First-principles data

Formula	Case	Method	Remark	Result
scission of surface-bound CHOH into surface-bound CH and OH on Rh(100)	-	RPBE//rev-vdW-DF2	-	barrier height from the adsorbed reactant to the transition state 0.64 eV
bond-breaking step CH$_3$CH(CH$_3$)OH* → CH$_3$CH(CH$_2$)OH* + hydrogen adatom on molybdenum (110) with a preadsorbed PF$_3$ density of 3.6 nm⁻²	slab cell with a surface area of 1.12 nm²	r2SCAN+rVV10//rev-vdW-DF2	the same calculation in rev-vdW-DF2 missed its lab check on clean surfaces' barriers	barrier height from the adsorbed reactant to the transition state 0.55 eV; ΔE$_{TS}$ relative to the clean surface (gas-phase reference for both) -0.42 eV
reaction Ru(MeCp)2* → Ru(cyclo[C(CH2)CHCHCHCH])(MeCp)* + H* on Ru(0001) precovered with 7.5 CO per nm²	slab cell with a surface area of 1.59 nm²	optB88-vdW//rev-vdW-DF2	the same calculation in rev-vdW-DF2 missed its lab check on clean surfaces' barriers	barrier height from the adsorbed reactant to the transition state 0.45 eV; ΔE$_{TS}$ relative to the clean surface (gas-phase reference for both) -0.38 eV
bond-breaking step Ir(CH$_2$CHCH$_2$)(CO)$_3$* → Ir(CH$_2$CCH$_2$)(CO)$_3$* + hydrogen adatom on iridium (211) with a preadsorbed CH$_2$CHCH$_2$ density of 2.2 nm⁻²	slab cell with a surface area of 1.82 nm²	optB88-vdW//rev-vdW-DF2	the same calculation in rev-vdW-DF2 missed its lab check on clean surfaces' barriers; it may split as it lands	barrier height from the adsorbed reactant to the transition state 0.42 eV
Al(acac)I2* → AlI$_2$* + acac* (acac = acetylacetonate) over the Al termination of NiAl(100)	acac: acetylacetonate	r2SCAN+rVV10//rev-vdW-DF2	the same calculation in rev-vdW-DF2 missed its lab check; a lower path, on which other bonds change too, may exist; only an estimate, as no saddle converged	barrier height from the adsorbed reactant to the transition state 1.19 eV; apparent activation energy relative to the gas-phase reactant -2.84 eV
cleavage of CH$_2$CCHNH$_2$* into CH$_2$CCHNH* and H* on the Al/Cu-terminated (101) surface of θ-phase CuAl$_2$	-	RPBE//rev-vdW-DF2	-	barrier height from the adsorbed reactant to the transition state 0.86 eV; apparent activation energy relative to the gas-phase reactant -0.27 eV
the reaction Ti(N(CH3)2)2(NH3)Cl2* → Ti(N(CH3)2)2(NH3)Cl* + Cl* on N/Ti-terminated TiN(100)	-	r2SCAN+rVV10//rev-vdW-DF2	the same calculation in rev-vdW-DF2 missed its lab check	barrier height from the adsorbed reactant to the transition state 0.98 eV
reaction SiH$_2$I$_2$* → SiHI$_2$* + H* on Ni/Si-terminated NiSi(111) with 1.9 dmap (1-dimethylamino-2-propoxide) per nm² preadsorbed	1.54 nm² cell, dmap: 1-dimethylamino-2-propoxide	optB88-vdW//rev-vdW-DF2	the same calculation in rev-vdW-DF2 missed its lab check on clean surfaces' barriers; the layer has a lower arrangement that the search missed	barrier height from the adsorbed reactant to the transition state 0.11 eV; apparent activation energy relative to the gas-phase reactant -0.92 eV
rearrangement of adsorbed Ta(CH$_3$O)$_2$(NH$_2$) to adsorbed Ta(CH$_3$OH)(CH$_3$O)(NH) on the N-terminated (10$\bar{1}$1) surface of ε-TaN	-	RPBE//rev-vdW-DF2	-	barrier height from the adsorbed reactant to the transition state 1.53 eV
reaction Ti(N(CH3)2)3(Cp)* → Ti(N(CH3)2)3* + (Cp)* on Si-terminated C54-TiSi2(111) precovered with 13.2 H per nm²	slab cell with a surface area of 1.82 nm²	RPBE//rev-vdW-DF2	the surface itself rearranges; the layer rearranges into a lower form than its reference; counts from the reactant's rearranged layer; the top may be too high, as its layer is in a higher form than the reactant's; the search may have missed a lower arrangement of the layer; may include a further rebuilding of the surface; the reactant is unbound in this method, so this means little	barrier height from the adsorbed reactant to the transition state 2.09 eV
elementary step CHCHCHCC* → CHCHCH* + C2* over Al/Cu-terminated η2-CuAl(001) with lattice axes ordered b < c < a	-	r2SCAN+rVV10//rev-vdW-DF2	the same calculation in rev-vdW-DF2 missed its lab check; the surface itself rearranges	barrier height from the adsorbed reactant to the transition state 0.93 eV
the reaction CHNH2* → CHNH* + H* on Al/Ru-terminated RuAl(110)	-	optB88-vdW//rev-vdW-DF2	the same calculation in rev-vdW-DF2 missed its lab check	barrier height from the adsorbed reactant to the transition state 1.01 eV